| compound | case | theory | remark | result |
|---|---|---|---|---|
| gaseous ReOCl2⁻ | singlet, anion of: dichlorooxorhenium | ωB97M-V//ωB97X-D3(BJ) | - | triplet energy relative to the singlet (without ZPE) 0.21 eV |
| gaseous ZrCl2(NEt2)⁻ | singlet, anion of: dichloro(diethylamido)zirconium | PBE0-D3(BJ)//ωB97X-D3(BJ) | - | triplet energy relative to the singlet (without ZPE) 0.04 eV |
| gaseous La(OMe) | name: methoxolanthanum | B2GP-PLYP-D3(BJ)//ωB97X-D3(BJ) | - | triplet energy relative to the singlet (without ZPE) 0.36 eV |
| gaseous TaCl2(NH2) | name: amidodichlorotantalum | ωB97M-V//ωB97X-D3(BJ) | a ground state's spin is unsure; spin-contaminated | triplet energy relative to the singlet (without ZPE) 0.07 eV |
| gaseous Zr(OMe)2 | name: dimethoxozirconium | ωB97M-V//ωB97X-D3(BJ) | a ground state's spin is unsure; spin-contaminated | triplet energy relative to the singlet (without ZPE) 0.10 eV |
| gaseous TaOCl | name: chlorooxotantalum | PBE0-D3(BJ)//ωB97X-D3(BJ) | a ground state's spin is unsure; lacks the spin-orbit correction | triplet energy relative to the singlet (without ZPE) -0.03 eV |
| gaseous RhCl2Br | name: bromodichlororhodium | PBE0-D3(BJ)//ωB97X-D3(BJ) | a ground state's spin is unsure | triplet energy relative to the singlet (without ZPE) -0.17 eV; electronic spin-state splitting (quintet minus singlet) 0.15 eV |
| gaseous Ni(iPr-amd)⁻ | singlet, rearranged, anion of: (N,N'-diisopropylacetamidinato)nickel | B2GP-PLYP-D3(BJ)//ωB97X-D3(BJ) | lacks the spin-orbit correction | triplet energy relative to the singlet (without ZPE) 0.05 eV |